Calculated properties

compound, space group, case, theory, remark, result
a single W adatom at an A step (with a square microfacet) of Pt(111), -, -, transition-state theory on RPBE with PBEsol's prefactor, "the same calculation in r2SCAN+rVV10 missed its lab check on barriers; the adatom is metastable, as it's lower once it enters or rearranges the surface", hop frequency per pathway on the terrace at 25 °C 4.4e+09 s⁻¹; hop frequency per pathway on the terrace at 100 °C 1.7e+10 s⁻¹; hop frequency per pathway on the terrace at 250 °C 8.3e+10 s⁻¹; hop frequency per pathway on the terrace at 400 °C 2e+11 s⁻¹
clean Si(001)-2×1, -, "reaction SiH2(g) → SiH2* (addition to dangling bonds; the Si atom bridges the two sites) at neighbouring atoms of two dimers in one row (bare Si and bare Si), 2.36 nm² cell", RPBE//r2SCAN+rVV10, "r2SCAN+rVV10 missed its lab check on barriers; a lower path may exist; a state with two lone dangling bonds may have a lower, spin-polarized form; a structure isn't fully relaxed", apparent activation energy (TS relative to the separated reactants) -1.93 eV
SiH3(NMe2) adsorbed on bare C54-TiSi2(001), -, "adsorbed as the whole molecule, 0.64 per square nanometre", r2SCAN+rVV10, "not checked against measurements; the thin slab distorts; the surface is metastable, as it has a lower form", adsorption energy (negative if bound) -1.71 eV
the transition state for diffusion of H into the Cu(100) surface, -, "1.7 H atoms/nm², between its most stable site on the surface and that up to 2.15 Å deep", rev-vdW-DF2, -, max. host atom displacement 0.37 Å; deformation energy E_def of the host lattice 0.25 eV
bare cobalt(0001), -, "reaction Hf(NMe2)4 → C8H23HfN4* + H* (by C-H scission; Hf(NMe2)4 = tetrakis(dimethylamido)hafnium) at a full inhibitor layer of acetic acid (bound by AcOH → C2H3O2* + ½ H2; 6.8 per nm²), slab cell with a surface area of 1.47 nm²", r2SCAN+rVV10, "the inhibitors move aside, over an unknown barrier", q_Bader of the reacting C atom at the transition state 0.50 e; q_Bader of the reacting H atom at the transition state -0.24 e
bare TiN(100) slab, -, "TiCl4 adsorbed on a full inhibitor layer of acetylacetone (enol) (bound by Hacac → C5H7O2* + ½ H2; 3.4 per nm²), less one molecule per cell,, slab cell with a surface area of 1.78 nm²", transition-state theory on rev-vdW-DF2//r2SCAN+rVV10, "not checked against measurements; it binds more strongly between the inhibitors; the adsorbed precursor is ionized, so this holds only at about one per cell; with estimated vibrations", "activation energy of non-dissociative desorption at 250 °C (Arrhenius) 0.66 eV; log10[k_des,mol (s⁻¹)] at 150 °C 8.4; log10[k_des,mol (s⁻¹)] at 250 °C 9.9; log10[k_des,mol (s⁻¹)] at 350 °C 10.9"
Al, No. 225, "Co_Al + O_i defect complex, 108 atoms in the defect-free supercell", PBEsol on rescaled r2SCAN geometries, "not checked against measurements; takes r2SCAN's k-mesh correction, which is too large for this functional; too high if the lone guest has a lower state with a moment; may not be converged with the k-mesh", binding energy of the lowest-energy configuration found (positive = attractive) 0.058 eV
Cl⁺ fragment ion production via e⁻ + GaCl2(OCH2CF3) → GaCl(OCH2CF3) + Cl⁺ + 2e⁻ in the gas phase, -, -, r2SCAN-D4//ωB97X-D3(BJ), not checked against measurements, thermochemical threshold at 0 K 17.20 eV
the gas-phase dissociative electron attachment e⁻ + SiH3(NiPr2) → SiH2(NiPr2) + H⁻, -, -, B2GP-PLYP-D3(BJ)//ωB97X-D3(BJ), not checked against measurements, thermochemical threshold at 0 K 3.17 eV
the gas-phase dissociative ionization e⁻ + SiFClBr → SiFBr + Cl⁺ + 2 e⁻, -, -, PBE0-D3(BJ)//ωB97X-D3(BJ), not checked against measurements, thermochemical threshold at 0 K 15.90 eV
adsorbed cyclo[CH2CHCHCHCHCH] on the Si-terminated tetragonal WSi2(112) surface, -, -, r2SCAN+rVV10//rev-vdW-DF2, the same calculation in rev-vdW-DF2 missed its lab check, "E_f (vs. CH4(g), H2(g)) 5.77 eV"
"NH2/NH-terminated β-Si3N4(0001) (6.0 NH2 nm⁻², 6.0 NH nm⁻²)", -, "band of the bend of NH bonded to two Si (the lower in wavenumber of 2 such; one mode per cell) at the reacting site before the step N-H* + Hf(NMe2)4 → N-Hf(NMe2)3* + HNMe2, A_cell = 1.5 nm²", DFT-PBEsol, not checked against measurements, IR band intensity per simulation cell (electric field along the surface normal) 3.3 km/mol
an isolated pair of neutral Cu and W atoms, -, "lowest electronic state found, the interaction energy over the bare nuclei's repulsion", scalar-relativistic r2SCAN, not checked against measurements, screening function φ(0.8 Å) 0.0107; screening function φ(0.9 Å) 0.00707
gas-phase reaction Ti(SiCl3)Cl3 → TiCl3 + SiCl3, -, -, a collision-limit estimate on ωB97M(2)//PBE0-D3(BJ), not checked against measurements, "upper-bound log10 k(p→∞) at 200 °C, with k in s⁻¹ -0.4; upper-bound log10 k(p→∞) at 300 °C, with k in s⁻¹ 3.2; upper-bound log10 k(p→∞) at 400 °C, with k in s⁻¹ 5.7"
I2* on Si-terminated t-MoSi2(112), -, -, RPBE//rev-vdW-DF2, the same calculation in rev-vdW-DF2 missed its lab check on binding energies, harmonic free energy of adsorption at 10 Pa and 200 °C 0.37 eV; harmonic free energy of adsorption at 10 Pa and 300 °C 0.60 eV; harmonic free energy of adsorption at 10 Pa and 400 °C 0.82 eV
"freestanding (101)-oriented Hf0.5Zr0.5O2 thin film 8 cation layers thick, cut from the ferroelectric orthorhombic Pca2_1 phase", -, "Ps along c, interleaved Hf and Zr atomic layers, double-sided H2O adsorption, 5 per side per 37 Å² cell", PBEsol on r2SCAN+rVV10 geometries, not checked against measurements; includes the effect of the field from its faces' net charge, "slab energy in excess of the bulk crystal and free H2O at 0 K, divided by the total area of both surfaces -0.760 J m-2; E − E_ref (ref.: bulk monoclinic P21/c with isolated H2O at 0 K) -163.0 meV per cation"